DFT results

1. amorphous 2:1:3 indium-gallium-zinc oxide, O atom (bonded to 1 In, 1 Ga and 1 Zn at 1.82 to 2.05 Å), no defects, quench #1: LAK on r2SCAN geometries (remark: such values missed their lab check; a learned potential made the glass) quadrupole coupling C_Q of ¹⁷O 4.41 MHz
2. low-density amorphous InGaZnO4 (5.53 g/cm³), O atom (bonded to 2 In and 2 Ga; 3.10 Å from the defect) at an O vacancy holding one H (charge +1; as H on metal; the missing O was bonded to 2 In and 1 Ga; nearest metals In at 2.0 Å, In at 2.2 Å, Ga at 2.9 Å, Ga at 3.1 Å and Zn at 3.2 Å): HSE06 on r2SCAN geometries (remark: such values missed their lab check; a learned potential made the glass) quadrupole coupling C_Q of ¹⁷O 3.25 MHz
3. amorphous 1:1:4 indium-gallium-zinc oxide, O atom (bonded to 1 In and 3 Zn; 3.14 Å from the defect) at an O vacancy holding one H (charge +1; as H on metal; the missing O was bonded to 1 In and 3 Zn; nearest metals Zn at 1.9 Å, Zn at 1.9 Å, Zn at 1.9 Å, In at 2.4 Å and Zn at 3.4 Å): LAK on r2SCAN geometries (remark: such values missed their lab check; a learned potential made the glass) quadrupole coupling C_Q of ¹⁷O 1.95 MHz
4. amorphous 5:1:6 indium-gallium-zinc oxide, O atom (bonded to 1 In, 1 Ga and 2 Zn at 1.86 to 2.24 Å), no defects, quench #3: LAK on r2SCAN geometries (remark: such values missed their lab check; a learned potential made the glass) quadrupole coupling C_Q of ¹⁷O -3.86 MHz